Calculated properties

With r²SCAN, we obtain for rhombohedral NaAlAg2Cl6 (R3) (under 6 GPa) (remark: doubtful) a conduction-band effective mass of 0.39 m0.
With AM05, we obtain for orthorhombic TaW7 (Cmmm) a calculated energy gap of 0.00 eV.
Calculations on tetragonal Ba2Mg2AsSbF2 (P4mm) with HSE yield a calculated energy gap of 1.75 eV.
Calculations on monoclinic CdZn3S3Se (Cm) (fixed MgZn3S3Se cell) with r²SCAN yield a bulk modulus B of 78 GPa.
Calculations on tetragonal CaAl2S4 (I4/m) with mBEEF yield a conduction-band effective mass of 0.48 m0.
Calculations on monoclinic Fe3Au8 (C2/m) with SevenNet-l3i5 (machine-learned potential) (remark: doubtful: it relaxed to a cell whose proportions differ from the given one's by over 8%; without LO-TO splitting) yield an ω_max(Γ) of 195 1/cm.
Calculations on tetragonal OsSn2 (I4/mcm) (ε_[100] = -3%, uniaxial) with r²SCAN yield an electronic DOS in a window of about ±0.2 eV centered on the Fermi energy of 0.628 states/eV per atom, a strain energy Es of 11.78 meV per atom and a uniaxial stress (+ tensile, − compressive) of -6.562 GPa.
With GGA-PBEsol, we obtain for monoclinic InAl3N4 (Pm) (under biaxial strain of +2% in the (001) plane) a distance from Al to its farthest first-shell neighbor of 1.974 angstrom and a strain perpendicular to the (001) plane of -1.362 %.